DFT results

Calculations on orthorhombic SrGa$_{2}$Te$_{2}$Se$_{2}$ [Cccm] with r2SCAN+rVV10 yield a rms displacement along one axis at 298 K (Sr) of 0.130 Å, a rms displacement along one axis at 298 K (Ga) of 0.112 Å, a rms displacement along one axis at 298 K (Te) of 0.113 Å and a rms displacement along one axis at 298 K (Se) of 0.113 Å.
With r2SCAN, we obtain for trigonal Ga$_{4}$Al$_{2}$O$_{9}$ [P$\bar{3}$c1] a rms displacement along one axis at 298 K (Ga) of 0.057 Å, a rms displacement along one axis at 298 K (Al) of 0.057 Å and a rms displacement along one axis at 298 K (O) of 0.062 Å.